PBEsol run on Ba2ZrSnO6 (No. 123), +1% biaxial strain in the (001) plane, other dimensions held finished: electron effective mass = 0.30 m_e
PBEsol run on SnSi4C5 (I-4m2) finished: electron effective mass = 0.29 m_e
PBE run on InS, nanosheet, +1.6% uniaxial strain in its plane, at right angles to a shortest lattice vector finished: electron effective mass = 0.24 m_e
rev-vdW-DF2 run on MnI2 (C2/m), +1.2% uniaxial strain along [010] (remark: doubtful) finished: electron effective mass = 1.43 m_e
r2SCAN+D3(BJ) run on Sb4S3Se3 (No. 6) finished: electron effective mass = 0.39 m_e
PBEsol+D3(BJ)+SOC run on Al2AsSb (P-4m2) finished: electron effective mass = 0.12 m_e
LDA run on CdSnO2 (No. 129), at 1 GPa finished: electron effective mass = 0.61 m_e
PBEsol run on Ba2ZrTiO6 (P4/mmm) finished: electron effective mass = 0.59 m_e
LDA run on InAl2P2As (No. 156), +2.25% shear strain between [1-100] and [11-20] finished: electron effective mass = 0.34 m_e
PBE run on trigonal Te, -0.75% biaxial strain in the (10-10) plane (remark: doubtful: the gap is so narrow that the bands may be inverted) finished: electron effective mass = 0.06 m_e [experiment: unstrained Te (P3121): electron mass 0.08 m_e (density-of-states)]
PBE run on α-quartz SiO2 (No. 154), +1.2% biaxial strain in the (0001) plane finished: electron effective mass = 1.76 m_e [experiment: SiO2 (amorphous): electron mass 0.5 m_e (film, tunnelling effective mass, thermally grown thin oxide, Fowler-Nordheim tunnelling)]
LDA run on MoS2, nanosheet finished: electron effective mass = 0.44 m_e
PBE run on K5AuPBi (No. 186) finished: electron effective mass = 0.22 m_e
PBE run on Mg2Zn3O5 (No. 160), -1% uniaxial strain along [0001] finished: electron effective mass = 0.23 m_e
PBEsol run on CaSrTi2O6 (P4/mmm), at 3 GPa finished: electron effective mass = 0.52 m_e
r2SCAN run on Hf3TiO8 (No. 38) finished: electron effective mass = 2.59 m_e
GLLB-SC run on In2GaP3 (No. 156) finished: electron effective mass = 0.11 m_e
PBEsol run on GaAl2InO6 (No. 146) finished: electron effective mass = 0.29 m_e
GLLB-SC run on spinel Mg2GeO4, +1% biaxial strain in the (110) plane finished: electron effective mass = 0.40 m_e
PBEsol run on Na3LiZn2S4 (No. 44) finished: electron effective mass = 0.23 m_e
r2SCAN run on geikielite (MgTiO3) (R-3) (remark: doubtful) finished: electron effective mass = 3.88 m_e
rev-vdW-DF2 run on Pb3TeO6 (Cmcm) finished: electron effective mass = 0.73 m_e
r2SCAN+rVV10 run on Ga4TeSe3 (P3m1) finished: electron effective mass = 0.12 m_e
r2SCAN run on Na2Mg2CS (P4mm), -0.75% biaxial strain in the (001) plane finished: electron effective mass = 0.21 m_e